Computed values

hybrid DFT (HSE06) gives Sb substituting for P in LaPS (space group Pnma) (1 in 8) a calculated width of the largest electronic gap close to EF of 0.670 eV and a calculated energy gap between occupied and unoccupied states of 0.670 eV.